Calculated properties

| crystal | symmetry | system | method | remark | highest Γ-point phonon frequency [cm^-1] |
|---|---|---|---|---|---|
| Fe₂KS₆ | Fd-3m, No. 227 | - | MACE-MPA-0 (machine-learned potential) | not the ground state; without LO-TO splitting | 359 |
| YOBiS₂ | P4/nmm, No. 129 | - | MACE-MPA-0+D3(BJ) (machine-learned potential) | without LO-TO splitting | 513 |
| YRbOTe | Pmm2, No. 25 | -2.25% biaxial strain parallel to (001) | PET-OMat-S+D3(BJ) (machine-learned potential) | without LO-TO splitting | 408 |
| CdZn3O4 | Amm2 | - | DFT (PBE) | without LO-TO splitting | 514 |